Computed values

Q: What does PET-OMAD give for tetragonal ScZrN2 (P4/mmm)?
A: The MLIP-predicted thermal pressure coefficient αK_T at 300 K is 3.88 MPa/K.

Task: estimate the PET-OMAD result for cubic CsRbF2 (Fd-3m).
Answer: MLIP-predicted thermal pressure coefficient αK_T at 300 K 3.21 MPa/K